Task: estimate the PET-OMat-S (machine-learned potential) result for Ca2AuZn2 (Immm).
Answer: bulk modulus B 45 GPa

Task: estimate the PET-MAD-S 1.6 (machine-learned potential) result for Hf₂N₂Zr (R3̄m).
Answer: bulk modulus B 181 GPa

Q: What does HISS give for CuNb₂Ru (P4/mmm)?
A: The bulk modulus B is 222 GPa.

Q: What does GGA-PBEsol give for Hf₂NZn (R3̄m)?
A: The bulk modulus B is 153 GPa.